PBE+D3(BJ) run on monoclinic MoReSe4 [#8], 2D sheet, 2 ML finished: mean distance to the nearest neighbour = 2.512 Å, height between the outermost atoms = 9.984 Å, mean spacing of the layers = 6.409 Å
PBEsol run on HgZnSe2 [P3m1], (11-20) surface, 6.2 Å film finished: mean distance to the nearest neighbour = 2.451 Å, distance between the film's outermost nuclei = 4.665 Å, shortest distance between two atoms = 2.378 Å
PBEsol run on NbVN2 [P3m1], (11-20) surface, 6.1 Å film finished: mean distance to the nearest neighbour = 1.884 Å, distance between the film's outermost nuclei = 4.859 Å, shortest distance between two atoms = 1.782 Å
PBEsol run on orthorhombic FeCoAs2(100) surface [#31], 6.8 Å slab (remark: doubtful) finished: mean distance to the nearest neighbour = 2.266 Å, distance between the film's outermost nuclei = 5.292 Å, shortest distance between two atoms = 2.240 Å
PBE run on L12 Fe3Pt(111) surface [#221], 8.6 Å slab finished: mean distance to the nearest neighbour = 2.609 Å, distance between the film's outermost nuclei = 6.446 Å, shortest distance between two atoms = 2.583 Å
r2SCAN run on tetragonal Hf2N2O(101) surface [#139], 3.7 Å slab finished: mean distance to the nearest neighbour = 1.977 Å, distance between the film's outermost nuclei = 1.861 Å, shortest distance between two atoms = 1.951 Å
rev-vdW-DF2 run on monoclinic TiCrS4 [#10], 2D sheet, 2 ML finished: mean distance to the nearest neighbour = 2.355 Å, height between the outermost atoms = 8.532 Å, mean spacing of the layers = 5.631 Å
PBEsol run on rock-salt ScSe [Fm-3m], (001) surface, 13.5 Å film finished: mean distance to the nearest neighbour = 2.648 Å, distance between the film's outermost nuclei = 11.34 Å, shortest distance between two atoms = 2.565 Å
PBE run on NiAl [P213], (001) surface, 11.6 Å film finished: mean distance to the nearest neighbour = 2.414 Å, distance between the film's outermost nuclei = 9.959 Å, shortest distance between two atoms = 2.373 Å
PBEsol run on hexagonal AuScO2(10-10) surface [#194], 8.4 Å slab finished: mean distance to the nearest neighbour = 2.028 Å, distance between the film's outermost nuclei = 7.298 Å, shortest distance between two atoms = 1.998 Å
PBEsol run on Co, (110) film, about 9 Å thick, with Ir for the outermost Co finished: mean distance to the nearest neighbour = 2.445 Å, height between the outermost atoms = 7.499 Å, distance from a replaced site to the nearest atom of the rest of the film = 2.477 Å
PBE+D3(BJ) run on trigonal Ga2SeS [#156], 2D sheet, layer count 1 finished: mean distance to the nearest neighbour = 2.410 Å, height between the outermost atoms = 4.726 Å, lattice constant a = 3.679 Å
LDA run on orthorhombic HfTiGe2(010) surface [#38], 5.6 Å slab finished: mean distance to the nearest neighbour = 2.639 Å, distance between the film's outermost nuclei = 4.052 Å, shortest distance between two atoms = 2.560 Å
PBE run on zinc blende NbN(110) surface [#216], 8.4 Å slab finished: mean distance to the nearest neighbour = 1.982 Å, distance between the film's outermost nuclei = 7.207 Å, shortest distance between two atoms = 1.947 Å
LDA run on hexagonal MoN(11-20) surface [#194], 7.1 Å slab finished: mean distance to the nearest neighbour = 2.078 Å, distance between the film's outermost nuclei = 5.506 Å, shortest distance between two atoms = 2.022 Å
r²SCAN+D3(BJ) run on monoclinic W2Se3S [#8], 2D sheet, layer count 1 finished: mean distance to the nearest neighbour = 2.468 Å, height between the outermost atoms = 3.384 Å, lattice constant a = 3.269 Å, lattice constant b = 5.659 Å
PBEsol run on C11b MoSi2(001) surface, 3.9 Å slab finished: mean distance to the nearest neighbour = 2.483 Å, distance between the film's outermost nuclei = 2.440 Å, shortest distance between two atoms = 2.440 Å
r2SCAN run on orthorhombic ZrS2(100) surface [#29], 12.8 Å slab finished: mean distance to the nearest neighbour = 2.481 Å, distance between the film's outermost nuclei = 11.75 Å, shortest distance between two atoms = 2.341 Å
PBE run on rhombohedral NiFe(11-20) surface [#166], 6.3 Å slab finished: mean distance to the nearest neighbour = 2.438 Å, distance between the film's outermost nuclei = 4.966 Å, shortest distance between two atoms = 2.389 Å
PBEsol run on RuCu [R-3m], (10-10) surface, 6.0 Å film finished: mean distance to the nearest neighbour = 2.517 Å, distance between the film's outermost nuclei = 4.949 Å, shortest distance between two atoms = 2.469 Å
rev-vdW-DF2 run on orthorhombic SnSO4 [#62], 2D sheet, 2 ML finished: mean distance to the nearest neighbour = 1.611 Å, height between the outermost atoms = 9.581 Å, mean spacing of the layers = 4.301 Å
PBE run on hexagonal TaNbC2(11-20) surface [#187], 6.1 Å slab finished: mean distance to the nearest neighbour = 2.111 Å, distance between the film's outermost nuclei = 4.452 Å, shortest distance between two atoms = 2.036 Å
PBE run on orthorhombic HfPtGe2(100) surface [#31], 3.9 Å slab finished: mean distance to the nearest neighbour = 2.583 Å, distance between the film's outermost nuclei = 2.877 Å, shortest distance between two atoms = 2.554 Å
PBE run on trigonal In3PSb2(11-20) surface [#156], 9.1 Å slab finished: mean distance to the nearest neighbour = 2.711 Å, distance between the film's outermost nuclei = 7.755 Å, shortest distance between two atoms = 2.548 Å